SnPb5SSe5 in P1, no. 1, Bi substitutional on Pb (BiPb) (site 4 of 5), 1 in 15 by DFT-HSE06 (remark: doubtful) => substitution energy 0.96 eV
chalcopyrite MgSiAs2, In substitutional on Si (InSi), 1 in 16 by rMS-RPBEl (remark: doubtful: it includes the strain energy of another functional's geometry) => substitution energy 0.92 eV
Co3VSi5 in I-4m2, no. 119, Pt substitutional on Co (Pt_Co) (next to 8 Si), 1 in 12 by PET-OMat-S (machine-learned potential) => substitution energy -0.35 eV
Zr4Ru7Si6 in Im-3m, Hf substituting for Zr, 1 in 8 by DFT-PBEsol => substitution energy 0.08 eV
AlCuCoTi in F-43m, no. 216, Ni substitutional on Cu (NiCu), 1 in 8 by DFT-HSE06 => substitution energy -1.01 eV
GaCaLiN2 in P21/c, no. 14, P substitutional on N (PN) (site 2 of 2), 1 in 16 by SOGGA (remark: doubtful: it includes the strain energy of another functional's geometry) => substitution energy 1.63 eV
SnZrHf in P31m, no. 157, Ti substitutional on Hf (TiHf), 1 in 9 by r2SCAN+D3(BJ)+SOC (remark: doubtful: it includes the strain energy of another functional's geometry) => substitution energy -0.01 eV
ordered Cd0.6Hg0.4Se in Cm, no. 8, Ag substitutional on Cd (AgCd) (site 2 of 2), 1 in 9 by r2SCAN+SOC (remark: doubtful: it includes the strain energy of another functional's geometry) => substitution energy 1.78 eV
ordered W1.5Mo1.5Al in Pmm2, no. 25, Hf substitutional on W (HfW) (site 1 of 2), 1 in 12 by DFT-r2SCAN => substitution energy -0.11 eV
InFeMn7Nb3 in P3m1, no. 156, Sc substitutional on Nb (ScNb) (next to 3 In, 12 Mn and 1 Nb), 1 in 9 by GAM (remark: doubtful: it includes the strain energy of another functional's geometry) => substitution energy 0.47 eV
bcc Fe, substitutional Pd dopant (PdFe), 1 in 32 by DFT (LDA) (remark: doubtful: it includes the strain energy of another functional's geometry) => substitution energy 0.61 eV
CaS2O6, Na substitutional on Ca (NaCa) in a sheet, 1 in 4 by DFT-PBEsol => substitution energy 5.15 eV